Computed values

| Compound | Symmetry | Method | Electron band mass [m_0] |
|---|---|---|---|
| monoclinic Sn3GeO8 | C2/m, #12 | PBEsol | 0.18 |